{"compound": "Cd6SeTe5", "space_group": "P-4m2, no. 115", "method": "PBEsol", "remark": "doubtful", "mean electronic relative permittivity": 9.054, "mean lattice thermal conductivity at 300 K [W/(m K)]": 4.537, "lattice thermal conductivity across the c axis at 300 K [W/(m K)]": 4.697, "lattice thermal conductivity along the c axis at 300 K [W/(m K)]": 4.218, "mean lattice thermal conductivity at 300 K with a single isotope of each element [W/(m K)]": 4.607, "long-wavelength refractive index (mean over directions)": 3.009}
{"compound": "Sr2LuAsO6", "space_group": "C2/m, no. 12", "method": "r2SCAN+D3(BJ)-ATM", "mean electronic relative permittivity": 3.887, "long-wavelength refractive index (mean over directions)": 1.972}
{"compound": "LaScS3", "space_group": "Cmcm", "system": "on the lattice of LaYS3", "method": "PBEsol", "remark": "doubtful", "mean electronic relative permittivity": 8.271, "long-wavelength refractive index (mean over directions)": 2.876}
{"compound": "double perovskite Ba2ScSbO6", "method": "r²SCAN", "mean electronic relative permittivity": 4.199, "long-wavelength refractive index (mean over directions)": 2.049, "birefringence (extraordinary less ordinary index)": 0.000}